| Formula | Space group | Method | Density of states within about 0.4 eV of the Fermi level [states/eV per atom] | Spin polarisation near the Fermi level [%] | Largest spin moment on one atom [μB] |
|---|---|---|---|---|---|
| Ru2Co2PtAl5 | P4mm | BEEF-vdW | 0.476 | 1.69 | 0.382 |